Simulation summary

| formula | space group | system | theory | remark | result |
|---|---|---|---|---|---|
| Au₄BiSbSr₄ | P4/m, #83 | - | PBEsol | - | compression modulus 50 GPa |
| GeSi₂Sn | I2₁2₁2₁, #24 | neutral vacant Ge site (VGe), 32-atom cell, from the pure elements | PBEsol | doubtful | formation enthalpy 2.1 eV |